First-principles data

Sn5Si3Ge2 (Cm, monoclinic) / HSEsol / electronic density of states near the Fermi level (within about 0.4 eV) 0.037 states/eV per atom
MgRh2Pt (P4/mmm, tetragonal), palladium substituting for rhodium, on 1 of 16 sublattice sites / PET-OMat-S (machine-learned potential) / substitution energy -0.36 eV
Sc3IrGa2Al3 (P-62m), (10-10) surface, 23.0 Å film / r2SCAN meta-GGA / mean nearest-neighbour distance 2.648 Å / vertical distance between the film's topmost and bottommost nuclei 21.83 Å / minimum interatomic distance 2.574 Å
AlB2P2As (I-4m2, tetragonal), (100) surface plane, d_slab = 6.9 Å / r2SCAN meta-GGA / γ_surf 1.20 J/m²
Sc4Pt3Ag (R-3m, rhombohedral), tantalum substituting for scandium (8-fold site), on 1 of 16 sublattice sites / r2SCAN meta-GGA / length of lattice vector a 4.686 Å / unit cell dimension c 22.98 Å / average distance from the impurity site to the 8 nearest atoms 2.748 Å / ΔV_atom/V_atom 0.310 %
BaYCuSe3 (P21/m), (010) surface, 8.2 Å film / vdW-DF-C09 / calculated lowest direct band-gap energy E_dir 1.740 eV
La3Au4Sn2 (C2/m, monoclinic), (010) surface plane, d_slab = 9.4 Å / HSE03 / electronic density of states near the Fermi level (within about 0.2 eV) 0.396 states/eV per atom
Cd4SeSTe2 (Pm) / Stillinger-Weber (force field) / bulk modulus B_0 48 GPa